{"formula": "AlB4N4P", "sg": "R3m", "xc": "PET-OMat-S (machine-learned potential)", "second-order elastic constant C44 [GPa]": 150.8, "Poisson's ratio (Voigt–Reuss–Hill average)": 0.226, "empirical-model Hv [GPa]": 24.95, "polycrystalline longitudinal sound velocity [km s⁻¹]": 11.93, "transverse elastic wave velocity in the polycrystal [km s⁻¹]": 7.100, "θ_D from elastic constants [K]": 1172}
{"formula": "Al3Ag2Sr", "sg": "No. 191", "xc": "PET-MAD-S 1.6 (machine-learned potential)", "second-order elastic constant C44 [GPa]": 38.65, "Poisson's ratio (Voigt–Reuss–Hill average)": 0.265, "polycrystalline longitudinal sound velocity [km s⁻¹]": 4.661, "transverse elastic wave velocity in the polycrystal [km s⁻¹]": 2.638, "θ_D from elastic constants [K]": 319.8}
{"formula": "BiNiY", "sg": "No. 194", "xc": "DFT-LDA", "second-order elastic constant C44 [GPa]": 47.41, "Poisson's ratio (Voigt–Reuss–Hill average)": 0.376, "polycrystalline longitudinal sound velocity [km s⁻¹]": 3.751, "transverse elastic wave velocity in the polycrystal [km s⁻¹]": 1.672, "θ_D from elastic constants [K]": 203.7}
{"formula": "GaCdAsSe", "sg": "No. 160", "xc": "PET-OMat-S+D3(BJ) (machine-learned potential)", "second-order elastic constant C44 [GPa]": 21.97, "Poisson's ratio (Voigt–Reuss–Hill average)": 0.307, "polycrystalline longitudinal sound velocity [km s⁻¹]": 4.043, "transverse elastic wave velocity in the polycrystal [km s⁻¹]": 2.133, "θ_D from elastic constants [K]": 241.0}
{"formula": "CoTiSi", "sg": "No. 186", "xc": "PET-OMat-S (machine-learned potential)", "second-order elastic constant C44 [GPa]": 68.35, "Poisson's ratio (Voigt–Reuss–Hill average)": 0.305, "polycrystalline longitudinal sound velocity [km s⁻¹]": 6.718, "transverse elastic wave velocity in the polycrystal [km s⁻¹]": 3.558, "θ_D from elastic constants [K]": 499.9}
{"formula": "Ga4BAs5", "sg": "No. 160", "xc": "GFN1-xTB (tight binding)", "second-order elastic constant C44 [GPa]": 29.51, "Poisson's ratio (Voigt–Reuss–Hill average)": 0.298, "empirical-model Hv [GPa]": 4.792, "polycrystalline longitudinal sound velocity [km s⁻¹]": 4.666, "transverse elastic wave velocity in the polycrystal [km s⁻¹]": 2.503, "θ_D from elastic constants [K]": 298.0}
{"formula": "PbCaSe2", "sg": "No. 166", "xc": "PET-OMat-S (machine-learned potential)", "second-order elastic constant C44 [GPa]": 38.80, "Poisson's ratio (Voigt–Reuss–Hill average)": 0.251, "polycrystalline longitudinal sound velocity [km s⁻¹]": 3.818, "transverse elastic wave velocity in the polycrystal [km s⁻¹]": 2.203, "θ_D from elastic constants [K]": 238.4}
{"formula": "mercuric hexafluorosilicate (HgSiF6)", "sg": "No. 148", "xc": "PET-MAD-S 1.6 (machine-learned potential)", "second-order elastic constant C44 [GPa]": 20.37, "Poisson's ratio (Voigt–Reuss–Hill average)": 0.321, "polycrystalline longitudinal sound velocity [km s⁻¹]": 2.880, "transverse elastic wave velocity in the polycrystal [km s⁻¹]": 1.479, "θ_D from elastic constants [K]": 212.4}
{"formula": "W3Si4", "sg": "No. 139", "xc": "PET-OMat-S (machine-learned potential)", "second-order elastic constant C44 [GPa]": 189.7, "Poisson's ratio (Voigt–Reuss–Hill average)": 0.218, "polycrystalline longitudinal sound velocity [km s⁻¹]": 6.163, "transverse elastic wave velocity in the polycrystal [km s⁻¹]": 3.700, "θ_D from elastic constants [K]": 505.5}
{"formula": "ScCsSe2", "sg": "No. 164", "xc": "PET-OMAD-S (machine-learned potential)", "second-order elastic constant C44 [GPa]": 21.68, "Poisson's ratio (Voigt–Reuss–Hill average)": 0.263, "polycrystalline longitudinal sound velocity [km s⁻¹]": 3.791, "transverse elastic wave velocity in the polycrystal [km s⁻¹]": 2.151, "θ_D from elastic constants [K]": 233.7}
{"formula": "MoIrGeSi", "sg": "P4mm", "xc": "PET-OMat-S (machine-learned potential)", "second-order elastic constant C44 [GPa]": 45.27, "Poisson's ratio (Voigt–Reuss–Hill average)": 0.391, "polycrystalline longitudinal sound velocity [km s⁻¹]": 4.873, "transverse elastic wave velocity in the polycrystal [km s⁻¹]": 2.058, "θ_D from elastic constants [K]": 285.4}
{"formula": "Cd6SSe4Te", "sg": "P3m1", "xc": "Stillinger-Weber (force field)", "second-order elastic constant C44 [GPa]": 27.55, "Poisson's ratio (Voigt–Reuss–Hill average)": 0.262, "polycrystalline longitudinal sound velocity [km s⁻¹]": 4.007, "transverse elastic wave velocity in the polycrystal [km s⁻¹]": 2.276, "θ_D from elastic constants [K]": 247.6}